Simulation summary

Within HSE06 hybrid DFT, MgCd₂PuO₆ (space group R3, No. 146) is found to have a calculated energy gap of 2.67 eV.

Zn₃(AsO₄)₂ (space group P2₁/c, No. 14) was studied in HSE06 hybrid DFT, where its calculated energy gap equals 4.38 eV.

Rb₃LiTc₂O₈ (space group P3̄m1, No. 164) was studied in HSE06 hybrid DFT, where its calculated energy gap equals 1.73 eV.

Within HSE06 hybrid DFT, Cs₂AgNbO₄ (space group I4̄, No. 82) is found to have a calculated energy gap of 4.00 eV.

KCuIF (space group P3m1) was studied in r²SCAN+rVV10, where its calculated energy gap equals 2.01 eV.

In experiments on GaS (P63/mmc), the band gap is 2.5 eV. GaS (space group Pnnm) was studied in HSE06 hybrid DFT, where its calculated energy gap equals 2.65 eV.

Ba₅Si₈O₂₁ (space group C2/c, No. 15) was studied in HSE06 hybrid DFT, where its calculated energy gap equals 6.30 eV.

ZrNi₂Sn₂ (space group P4/nmm, No. 129) was studied in r2SCAN meta-GGA, where its calculated energy gap equals 0.00 eV.

Within HSE06 hybrid DFT, RbAuF₂ (space group P6₃/mmc, No. 194) is found to have a calculated energy gap of 4.55 eV.

Within HSE06 hybrid DFT, KGa(CO3)2 (space group R-3) is found to have a calculated energy gap of 5.91 eV.

Within HSE06 hybrid DFT, V₄O₅F₇ (space group P1, No. 1) is found to have a calculated energy gap of 2.62 eV.

Within HSE06 hybrid DFT, NaPb₂LaS₄ (space group I4/mmm, No. 139) is found to have a calculated energy gap of 1.37 eV.

Hf₃Zr₃VBi₂ (space group P6̄2m, No. 189) was studied in r2SCAN meta-GGA, where its calculated energy gap equals 0.00 eV.

NaTlTiF6 (space group P312) was studied in HSE06 hybrid DFT, where its calculated energy gap equals 4.98 eV.

CdMnCr₄Se₈ (space group F4̄3m, No. 216) was studied in r2SCAN meta-GGA, where its calculated energy gap equals 0.73 eV.

CsGa(SeO₄)₂ (space group C2/m, No. 12) was studied in HSE06 hybrid DFT, where its calculated energy gap equals 5.08 eV.

Sr2Mg3In4 (space group Cmce) was studied in r2SCAN meta-GGA, where its calculated energy gap equals 0.00 eV.

Ba₃Ti₂VO₉ (space group C2/m, No. 12) was studied in r²SCAN+U, where its calculated energy gap equals 1.02 eV.

Within HSE06 hybrid DFT, Sr2Ca2MnFe3O12 (space group Pm) is found to have a calculated energy gap of 0.00 eV.

Na₂ZrGeO₅ (space group P2₁/c, No. 14) was studied in HSE06 hybrid DFT, where its calculated energy gap equals 5.22 eV.

Within HSE06 hybrid DFT, CaH₂Cl₆ (space group C2/c, No. 15) is found to have a calculated energy gap of 4.68 eV.

Within HSE06 hybrid DFT, ZrTa₂Te₆ (space group C2/m, No. 12) is found to have a calculated energy gap of 0.00 eV.

Within HSE06 hybrid DFT, Pa₂TeCl₈ (space group C2/m, No. 12) is found to have a calculated energy gap of 2.03 eV.

C34H32N2S2 (space group P-1) was studied in HSE06 hybrid DFT, where its calculated energy gap equals 2.44 eV.